DFT results

1. InSb (F-43m) with Zn on 6.25% of the In sites (9.0×10²⁰ cm⁻³), periodic array of neutral dopants, at the undoped r2SCAN+rVV10 lattice: DFT-r2SCAN (remark: the same calculation in HSE06 missed its lab check) Δm*_opt/m*_opt due to SOC (undoped host, rigid bands, same p) 28 %
2. β-Ga2O3, substitutional N impurity at the O site next to an O monovacancy, first O site 3-coordinate by Ga, mean 1.91 Å, second O site 4-coordinate by Ga, mean 2.01 Å, spin-only moments 0 μB (charge +1) and 1 μB (charge 0), charge +1 in a higher-lying local minimum: DD-r²SCAN + one-dimensional multiphonon theory with HSE06 coupling (remark: one charge is never the lowest (negative U); one vibration describes it poorly; from an extrapolated curve; other routes probably dominate; such values missed their lab check badly, and real capture can be far faster) electron capture cross section by direct multiphonon emission at 300 K for the defect in charge state +1 7.2e-15 cm²
3. short-circuited RuO2(100)/Pca2_1-Hf0.5Zr0.5O2(001)/RuO2(100) heterostructure with each electrode terminated by its O plane, 8 cation planes thick, ordered alloy, rutile RuO2 strained to fit the film, abrupt single-domain model, polarization counted from cubic fluorite, with 1/2 O added for each outermost cation at its top interface, polarized away from the top interface: LDA on r²SCAN+rVV10 geometries (remark: the same calculation in HSE06 missed its lab check; sensitive to spin; the film became distorted at an interface) electron injection barrier at the electrode from which the polarization points away 3.55 eV, electron barrier height for polarization directed toward the interface 1.82 eV, φBp at the interface where P points from the electrode into the film 0.46 eV, hole Schottky barrier height with polarization pointing toward the interface 2.18 eV
4. W on Ga's site with added H near the interface of amorphous Al2O3 on β-Ga2O3(-201), 7.0 Å into the β-Ga2O3 from interface 1: DFT-r2SCAN (remark: one site in one model; one charge is only metastable; the passivant doesn't stay bonded at the defect; its depth differs with its charge; not checked against measurements) charge transition level (CTL) +1/0 with the β-Ga2O3 VBM set to zero 3.14 eV
5. polar orthorhombic (Pca21) ZrO2 with Ca on 6.25% of the cation sites and compensating vacancies on 3.12% of the O sites, (001) film at 0% biaxial strain, one quasi-random Zr30Ca2O62 cell: r²SCAN+rVV10 (remark: the polar phase is strongly distorted) mean Ca charge state from Bader partitioning, positive for electron loss 1.60 e, mean Zr charge state from Bader partitioning, positive for electron loss 2.69 e, mean O charge state from Bader partitioning, positive for electron loss -1.35 e
6. zinc blende GaAs, substitutional Ti impurity at the Ga site, charge 0, spin 1/2, about D2d symmetry, nucleus: As with 3 Ga at 2.45 to 2.46 Å and 1 Ti at 2.51 Å, 2.51 Å from the atom with the most spin, mean of 4 alike: DFT-HSE06 ⁷⁵As NQCC -95.5 MHz, η_EFG 0.04, local spin population from Voronoi analysis -0.011 electrons, s-projected spin magnetization within the atom's PAW sphere -0.002 electrons, atomic p spin population ρp (PAW sphere) -0.017 electrons, d-orbital spin population in the atom's PAW sphere 0.003 electrons
7. Hf0.5Zr0.5O2:Ca (6.25 cat%) in the monoclinic P21/c phase with compensating V_O on 3.12% of sites, εxx = εyy = -2% referred to the polar phase's (001) plane, this phase's own lowest-energy orientation, one SQS realization, Hf15Zr15Ca2O62: HSE06 on r²SCAN+rVV10 geometries (remark: not checked against measurements) highest occupied level relative to that of the polar Pca2_1 film, aligned at the anions -0.10 eV, CBO with respect to the polar Pca21 film, aligned at the anions 0.10 eV
8. CH2C(C)O(ads) → CH2CC(ads) + O(ads) on Al/Cu-terminated η2-CuAl(001) in the b < c < a axis setting: rev-vdW-DF2 (remark: this method missed its lab check; the surface itself rearranges) transition-state energy relative to the adsorbed reactant 1.23 eV